Computed values

compound, space group, system, theory, total (electronic + ionic) dielectric constant, expt.
chalcopyrite LiInTe₂, -, +1.6% biaxial strain in the (110) plane, r2SCAN meta-GGA, 9.2, "unstrained LiInTe2 (tetragonal, I-42d): static permittivity 7.9"
CaNb₂O₆, "C2/m, #12", +0.5% biaxial strain in the (001) plane, r2SCAN meta-GGA, 15.5, "unstrained CaNb2O6 (Pbcn): static permittivity 22.8 (298 K, component 11, at 5-500 kHz)"
TiO₂-II, -, +5.4% shear strain between [001] and [100], r2SCAN meta-GGA, 72.5, unstrained TiO2 (tetragonal): static permittivity 100 (at 1 MHz)
YSeF, "P6₃mc, #186", -, PBEsol+D3(BJ), 12.2, -
YCuS₂, "P2/m, #10", -, r2SCAN meta-GGA, 14.0, -
Ca₃S₂Se, "P3̄m1, #164", -, DFT (PBEsol), 11.8, -
NaAg3ZrSe4, P-43m, -, r2SCAN meta-GGA, 6.9, -
CsRbTeF₄Br₂, "I4̄m2, #119", -, DFT (PBEsol), 7.2, -
K₃Lu₃SeS₅, "P31m, #157", -, DFT (PBEsol), 12.5, -
Rb₂TeF₄Br₂, "I4/mmm, #139", -, DFT (PBEsol), 7.5, -
Li2MgI4, C2/m, -, DFT (PBEsol), 7.1, -
BeCdSe₂, "I4̄2d, #122", -, r2SCAN+D4, 9.4, -